Within r2SCAN meta-GGA, Hf2Zr3Co2 (#12) is found to have a states at the Fermi level of 0.97 per eV per atom.

Ba2Pt2In (#15) was studied in r2SCAN meta-GGA, where its electrons per atom (filled shells, In 5p) equals 2.5 and its band centre from the Fermi level (filled shells, In 5p) equals -2.27 eV.